Calculations on an O atom (bonded to 3 Ga at 1.84 to 2.05 Å) in amorphous In-Ga-O with In:Ga = 1:5 (pristine, quenched model 3) with HSE06 on r²SCAN geometries (remark: such values missed their lab check; a learned potential made the glass) yield a ¹⁷O C_Q of 4.86 MHz.

Calculations on the reaction CH3* + H* → CH4(g) (recombinative desorption) at the two atoms of one dimer (Si-CH3 and Si-H) on otherwise H-terminated 3C-SiC(001)-(2×1) surface (1.52 nm² slab cell) with RPBE//r²SCAN+rVV10 (remark: r2SCAN+rVV10 missed its lab check on barriers; a higher saddle may lie on the way; other bonds change too) yield an E_act of 3.37 eV and a reverse barrier from the adsorbed products of 1.22 eV.

Calculations on the gas-phase addition reaction of OsO4 with N2H4 giving OsO3(NH2NH)(OH) with CCSD(T)//ωB97X-D3(BJ) (remark: not checked against measurements; part of the path wasn't followed, so the barrier may be higher; its basis overbinds saddles with such heavy atoms, so the barrier is probably too low) yield an enthalpic barrier at 298 K from infinitely separated reactants along the singlet reaction path of 96.2 kJ/mol.

With PBEsol ΔSCF on r²SCAN+rVV10 geometries, we obtain for an N atom (in C16H41HfN4; bonded to 2 C and Hf; one of 3 alike) of reacted Hf(NEt2)4 (turned into C16H41HfN4 (with H from the slab, on O)) on Si(100)-(2×1), with one OH and one H on each dimer, and every OH on the same side of the row (coverage 0.42 per nm²) (remark: its lab check passed, but had no case like this; the surface is metastable, as it has a lower form; other products may be lower) a N 1s core-level binding energy (CLBE, from the surface's pre-adsorption vacuum level, aligned to one measured peak) of 402.22 eV.